First-principles data

Q: What does LAK on r²SCAN geometries give for F-doped β-Ga₂O₃ (C2/m, 1.11% of O sites substituted, 6.3×10²⁰ cm⁻³) (periodic neutral impurity centers of C_s symmetry, first shell of 3 Ga with 1 in tetrahedral coordination, pristine r2SCAN lattice vectors, non-SOC calculation) (remark: the same calculation in HSE06 missed its lab check; another form is close in energy, and other methods may prefer it)?
A: The Fermi energy measured from the top of the valence band is 4.019 eV, the increase in the optical absorption threshold energy is 0.783 eV, the electron Drude effective mass is 0.393 m_0 and the unscreened Drude plasma energy is 1.49 eV.

Task: estimate the TASK on r²SCAN geometries result for 3C-SiC (F-43m) with As on 3.12% of the C sites (1.5×10²¹ cm⁻³) (periodic array of neutral dopants, at the undoped r2SCAN lattice, no spin-orbit coupling) (remark: the same calculation in HSE06 missed its lab check; the Fermi level is uncertain).
Answer: Fermi energy measured from the top of the valence band 2.397 eV